DFT results

O8SiSnZn4 (space group F-43m)
functional: PBEsol
ν_VRH: 0.376
polycrystalline longitudinal sound velocity: 6.316 km/s
polycrystalline transverse sound velocity: 2.813 km/s
Debye temperature derived from elastic moduli: 429.8 K

Cr4HfTi (space group F-43m)
functional: PBEsol
ν_VRH: 0.344
polycrystalline longitudinal sound velocity: 5.912 km/s
polycrystalline transverse sound velocity: 2.886 km/s
Debye temperature derived from elastic moduli: 403.8 K